First-principles data

r²SCAN predicts that Pt substituting for Co (next to 1 Co, 2 Fe, 7 Ni and 2 Pd) in Fe3Co3PdNi9 (space group Pm) (1 in 6) has a cell length a of 7.088 Å, a b-axis length of 3.569 Å, a length of lattice vector c of 7.143 Å, an average nearest-neighbor distance at the 12-coordinate dopant site of 2.586 Å and a change in average atomic volume of 1.509 %.
r²SCAN predicts that a neutral C interstitial in Sc2BiTe (space group R3m) (28-atom cell, from the pure elements) has a ΔEf of 1.4 eV.
HSE06 gives Au substituting for Cd in CdHgTe2 (space group I-42d) (1 in 8) (remark: doubtful: it includes the strain energy of another functional's geometry) a substitutional energy of 1.7 eV.
r²SCAN gives a Sc atom occupying a Zr lattice site in ZrY2CaP4 (space group P2/m) (1/4 substitution) a cell length a of 6.827 Å, a b-axis length of 3.961 Å, a length of lattice vector c of 6.902 Å, an average nearest-neighbor distance at the 6-coordinate dopant site of 2.759 Å and a change in average atomic volume of 0.362 %.
vdW-DF-cx gives AgLaF4 (space group P4/mmm) a calculated band gap of 2.9 eV.
HISS predicts that AuZn4Ga (space group P4/mmm) has a N(E) within ~0.4 eV of EF of 0.168 states/eV per atom.
optB88-vdW gives a film with its surfaces parallel to the (001) planes of BiAu (thickness: approx. 12 Å) a work function Φ of 4.7 eV.
HSE06 predicts that the (11-20) AuCs5As2 surface (space group R-3m) (film thickness 6.1 Å) has a calculated band gap of 0.3 eV.
PET-OMAD-S (machine-learned potential) predicts that the (100) Cd4SSe2Te surface (space group I-42m) (film thickness 12.2 Å) (remark: doubtful: the cell's symmetry or starting geometry may have kept it from a lower structure) has a surface formation energy of 0.6 J m-2.
TPSSh predicts that Cu3Y3Sb4 (space group I-43d) has a calculated largest energy gap near the Fermi level of 0.729 eV and a calculated ε(lowest unoccupied) − ε(highest occupied) of 0.729 eV.
GGA-PBEsol gives a neutral interstitial H atom in IrTi2Ge2 (space group P4/mnc) (supercell of 40 atoms) a N(E) within ~0.4 eV of EF of 0.644 states/eV per atom.
TASK gives neutral Rh on the Al site in AlRh2Nb (space group P4/mmm) (supercell of 32 atoms) a N(E) within ~0.4 eV of EF of 0.609 states/eV per atom.
HSEsol predicts that the (100) Al4Ni3Ti surface (space group I4/mmm) (film thickness 5.8 Å) has a work function Φ of 4.6 eV.
rVV10 predicts that an ultrathin sheet of GaCl (space group C2/m) (3-layer stack) (remark: doubtful: the gap is so narrow that the bands may be inverted) has an electron effective mass of 0.03 mₑ.
GGA-PBEsol predicts that a neutral Au vacancy (next to 3 As) in Sr2Au2PAs (space group P-6m2) (24-atom cell, from the pure elements) has a ΔEf of 0.7 eV.
r²SCAN predicts that Al substituting for Ge (next to 4 Ni, 4 Pt and 1 Rh) in RhPtNi2Ge2 (space group P4mm) (12.5% Al) has a N(E) within ~0.4 eV of EF of 0.531 states/eV per atom.